{"formula": "F(ads) as an atomic adsorbate on Si-terminated CoSi2(111)", "xc": "rev-vdW-DF2", "remark": "this method missed its lab check", "surface binding energy of the adsorbate, E_b (negative if bound) [eV]": -4.98, "formation energy ΔE_f with respect to gaseous HF and H2 [eV]": -1.09}
{"formula": "bond-switching model of amorphous SiO2 at normal density", "case": "one Ar atom", "xc": "r2SCAN+rVV10", "remark": "the glass is a bond-switching model", "solution energy E_sol at the lowest-energy site (gas-phase reference, negative = bound, median over 5 simulation cells) [eV]": -0.26, "median solution energy over 5 cells with zero-point correction (most favourable site in each, relative to the free gas, negative if bound) [eV]": -0.25}
{"formula": "Pca2₁ Hf0.5Zr0.5O2 with 18.8% In on cation sites, compensated by vacancies on 4.69% of O sites", "case": "zero stress, single Hf13Zr13In6O61 SQS, single domain, axis 1 ∥ long axis, axis 3 ∥ P (fluorite reference)", "xc": "DFT-LDA", "remark": "not checked against measurements; the polar phase is strongly distorted; a more distorted form of the stress-free polar phase is lower", "stiffness coefficient C11 [GPa]": 354, "stiffness coefficient C22 [GPa]": 393, "stiffness coefficient C33 [GPa]": 366, "stiffness coefficient C23 [GPa]": 138, "stiffness coefficient C13 [GPa]": 114, "stiffness coefficient C12 [GPa]": 148}
{"formula": "Mo", "case": "interstitial boron diffusion, path: the lowest for long-range travel", "xc": "GGA-PBEsol", "remark": "this method missed its lab check", "lowest principal value of the migration dipole tensor, P_saddle − ⟨P_ground⟩ with the ground state averaged over its orientations (positive when it dilates the lattice) [eV]": -10.6, "middle eigenvalue of ΔP = P_saddle − ⟨P_ground state⟩, with ⟨ ⟩ the average over orientations (positive for lattice expansion) [eV]": 6.6, "highest principal value of the activation elastic dipole tensor (saddle point minus orientation-averaged ground state, positive for expansion) [eV]": 6.6}
{"formula": "gas-phase reaction AuCl(SMe2) → AuCl + Me2S", "xc": "a collision-limit estimate on ωB97M(2)//PBE0-D3(BJ)", "remark": "not checked against measurements", "common logarithm of an upper bound on the high-pressure-limit rate constant in s⁻¹ at 200 °C": -6.3, "common logarithm of an upper bound on the high-pressure-limit rate constant in s⁻¹ at 300 °C": -2.2, "common logarithm of an upper bound on the high-pressure-limit rate constant in s⁻¹ at 400 °C": 0.8}
{"formula": "Si", "case": "carbon on a lattice site adjacent to gold on a lattice site, charge -1, spin 1, about C3v symmetry, nucleus: Si with 3 Si at 2.35 Å and 1 Au at 2.47 Å, 2.47 Å from the atom with the most spin, mean of 3 alike", "xc": "PBEsol on HSE06 geometries", "local spin population from Voronoi analysis [electrons]": 0.211}
{"formula": "H3PO4-mediated Si–N bond scission in the SiCN model cluster Si(CH3)2(NH2)-NHSiH3 in water", "case": "microsolvated by 3 extra waters, 1 mol/L etchant, associative route", "xc": "PBE0-D3(BJ)/SMD//B3LYP-D4", "remark": "this method missed its lab check", "Gibbs free energy of the reactant complex relative to the separated reactants at 25 °C [kJ/mol]": -25.2, "ΔG‡(TS1) vs. separated reactants (Si–O formation, 25 °C) [kJ/mol]": 11.8, "Gibbs energy change from the separated reactants to the first intermediate (adduct) at 25 °C [kJ/mol]": -13.8, "Gibbs free energy of the second transition state (H transfer) relative to the separated reactants at 25 °C [kJ/mol]": -8.0, "Gibbs free energy of the second intermediate (adduct) relative to the separated reactants at 25 °C [kJ/mol]": -37.1, "G_rel of the 3rd TS (Si-N bond-breaking step, T = 25 °C, zero at isolated reactants) [kJ/mol]": -28.7}
{"formula": "antipolar orthorhombic (Pbca) Hf0.5Zr0.5O2 with Si on 6.25% of the cation sites", "case": "clamped to the polar phase's (111) plane at -1% biaxial strain, in its own lowest orientation, one quasi-random Hf15Zr15Si2O64 cell", "xc": "r²SCAN", "remark": "not checked against measurements", "total energy relative to the ferroelectric orthorhombic (Pca2_1) film [meV per formula unit]": 19.5}
{"formula": "the gas-phase reaction W(NEtMe)6 → WH(NEtMe)5 + MeN=CHMe", "xc": "PBE0-D3(BJ)", "remark": "not checked against measurements", "ΔH_298K for the reaction [kJ/mol]": 120.8, "ΔS of reaction at T = 298 K and p = 1 bar [J/(mol K)]": 224}
{"formula": "CH3C(CH2)C(CH3)CH2O* + O* → CH3C(CH2)C(CH3)CHO* + OH* on Ru(10-15)", "xc": "harmonic transition-state theory on RPBE//rev-vdW-DF2", "log10 of the forward rate coefficient in s⁻¹ per surface site at 200 °C, for unit coverages of the reactants": -8.6, "log10 of the forward rate coefficient in s⁻¹ per surface site at 300 °C, for unit coverages of the reactants": -4.9, "log10 of the forward rate coefficient in s⁻¹ per surface site at 400 °C, for unit coverages of the reactants": -2.3, "log10 k_b (s⁻¹ per site, unit coverages) at 300 °C": -8.7}
{"formula": "gaseous Nb(NH2)3", "case": "name: triamidoniobium", "xc": "PBE0-D3(BJ)//ωB97X-D3(BJ)", "remark": "not checked against measurements; a ground state's spin is unsure", "AEA [eV]": 0.17, "negative-ion vertical detachment energy [eV]": 0.83}
{"formula": "SiBr2 adsorbed on Si-terminated ZrSi2(021) (axes c < a < b)", "xc": "detailed balance with unit sticking on RPBE//rev-vdW-DF2", "remark": "the same calculation in rev-vdW-DF2 missed its lab check on binding energies; some starts fell apart, so it may be short-lived", "log10(k_d/s⁻¹) for desorption at 200 °C": 0.3, "log10(k_d/s⁻¹) for desorption at 300 °C": 3.2, "log10(k_d/s⁻¹) for desorption at 400 °C": 5.2}
{"formula": "polar orthorhombic (Pca21) ZrO2 with Al on 6.25% of the cation sites and F on 3.12% of the anion sites", "case": "stress-free, one quasi-random Zr30Al2O62F2 cell, lowest unconstrained path found for polarization reversal in 32 formula units", "xc": "HSE06 on r2SCAN+rVV10 geometries", "remark": "not checked against measurements", "polarization reversal barrier [meV per formula unit]": 32.2}
{"formula": "In-Zn-O in the amorphous phase (In:Zn at. ratio 1:3)", "case": "nearest metal to an H on metal at an O vacancy holding one H (charge +1)", "xc": "LAK ΔSCF on r2SCAN geometries", "remark": "not checked against measurements; a learned potential made the glass; some sites aren't minima in HSE06; some sites include a lasting rearrangement of the glass", "1σ width of the Zn 2p core-level shift (CLS) distribution for the 12 sites where that species is Zn [eV]": 0.28}
{"formula": "gas-phase dissociative ionization e⁻ + AlCl(NMe3) → Al(NMe3) + Cl⁺ + 2 e⁻", "xc": "CCSD(T)//ωB97X-D3(BJ)", "remark": "not checked against measurements", "0 K thermochemical threshold energy [eV]": 18.07}
{"formula": "amorphous InGaZnO4", "case": "O atom (bonded to 3 In and 1 Zn; 3.45 Å from the defect) at interstitial H (charge +1; as a hydroxyl; nearest metals In at 2.5 Å, In at 2.7 Å, In at 2.7 Å, Ga at 2.7 Å and Ga at 2.8 Å)", "xc": "r²SCAN", "remark": "not checked against measurements; a learned potential made the glass; without the cell's charged background, about 0.2 eV higher per unit of positive charge; with the core hole its sign may differ", "O 1s binding energy shift in the initial-state approximation, relative to the O mean in the pristine film [eV]": -0.25, "O 1s binding energy shift in the initial-state approximation, relative to the same atom without the defect [eV]": 0.15}
{"formula": "the (1 1 10)[1-10] symmetric tilt grain boundary in C11b MoSi2", "xc": "RPBE", "remark": "not checked against measurements", "GBE (grain boundary energy) [J/m²]": 2.018}
{"formula": "gaseous Ti(SH)3", "case": "name: tris(sulfanyl)titanium", "xc": "binary-encounter-Bethe (BEB) theory on Hartree-Fock orbitals with an ωB97M-V threshold", "remark": "not checked against measurements; its ionization threshold is unsure; Hartree-Fock's electronic state may differ from DFT's", "maximum of the total ionization cross section σ_ion(E) for electron collisions [Å²]": 15.5, "electron energy at the peak of the ionisation cross section [eV]": 62}
{"formula": "bare monoclinic ZrO2(-111)", "case": "surface Zr atom (bonded to 5 O, and to Cl of the adsorbate; 0.8 Å below the adsorbate-free surface's top heavy atom) beside reacted AlCl3 (split into AlCl2 (on O and Zr) and Cl (on Zr)), coverage 0.75 per nm²", "xc": "r2SCAN ΔSCF on r2SCAN+rVV10 geometries", "remark": "its lab check passed, but had no case like this; its calibration, in a metal, may not carry over; other products may be lower; less sure for a transition metal in a compound", "Zr 3d5/2 XPS peak position on a binding-energy scale zeroed at the adsorbate-free surface's vacuum level and calibrated with one measured line [eV]": 186.71}
{"formula": "amorphous In-Ga-Zn-O (In:Ga:Zn = 1:3:2)", "case": "O atom (bonded to 2 Ga and 1 Zn at 1.85 to 1.98 Å) (the lower in coupling of 2 such), sample 1, generated by quenching, no defect introduced", "xc": "r2SCAN with semicore states", "remark": "such values missed their lab check; a learned potential made the glass", "oxygen-17 quadrupolar coupling C_Q [MHz]": 4.25}
{"formula": "gas-phase ligand exchange MoH2Cp2 + Al(CH3)3 → MoH(CH3)Cp2 + AlH(CH3)2", "xc": "PBE0-D3(BJ)//ωB97X-D3(BJ)", "remark": "not checked against measurements", "enthalpy of the singlet transition state relative to the separated reactants at 298 K [kJ/mol]": 135.4}
{"formula": "two-atom system of uncharged Zn and As in free space", "case": "lowest-energy electronic solution found, vs. two non-interacting atoms", "xc": "scalar-relativistic Hartree-Fock", "remark": "not checked against measurements", "E_int at R = 0.6 Å [eV]": 869.6, "E_int at R = 0.7 Å [eV]": 508.4, "E_int at R = 0.8 Å [eV]": 299.1, "E_int at R = 0.9 Å [eV]": 172.8, "E_int at R = 1 Å [eV]": 103.9, "E_int at R = 1.1 Å [eV]": 65.21}
{"formula": "intermediate in the aqueous cleavage of the Si-N bond of Si(NHSiH3)3-NH2 (a cluster model of silicon nitride) by HF2⁻ with NH4⁺", "case": "3 further explicit waters, etchant at 1 mol/L, its parts already together, associative path; at this point: adduct", "xc": "ωB97M-V/SMD//B3LYP-D4", "WBI(Si–N_leaving)": 0.46, "IAO-derived charge of the silicon center [e]": 1.73, "IAO partial charge of the leaving nitrogen atom [e]": -0.78, "WBI(Si–F, new bond)": 0.43}
{"formula": "the aqueous cleavage of the Si-N bond of Si(OSi(OH)3)(OH)2-NHSiH3 (a cluster model of nitride with silica on it) by acid hydrolysis with H3O⁺", "case": "3 further explicit waters, etchant at 1 mol/L, associative path", "xc": "ωB97M-V/C-PCM//B3LYP-D4", "remark": "this method missed its lab check; the change with temperature is unreliable; ωB97M-V's Si-N barriers are far below those from measured etch rates", "log₁₀(k_TST/s⁻¹) per bond (80 °C, [etchant] = 1 M)": 5.7, "log₁₀(k_TST/s⁻¹) per bond (160 °C, [etchant] = 1 M)": 4.7}